* amorphous InGaZnO4 (a-InGaZnO4), O atom (bonded to 1 In, 2 Ga and 1 Zn; 3.59 Å from the defect) at interstitial H (charge -1; as H on metal; nearest metals Ga at 1.7 Å, Zn at 1.7 Å, Zn at 2.7 Å, Ga at 3.3 Å and Ga at 3.3 Å): LAK on r²SCAN geometries (remark: such values missed their lab check; a learned potential made the glass; usually not the lowest form at this charge; includes a lasting rearrangement of the glass) quadrupole coupling C_Q of ¹⁷O 2.60 MHz